{"compound": "zinc-blende InAs", "space_group": "F-43m", "system": "Mo on In's site, charge +1, 2 unpaired electrons", "method": "DFT (r2SCAN)", "molybdenum–arsenic distance for the 4 closest arsenic neighbors [Å]": 2.48}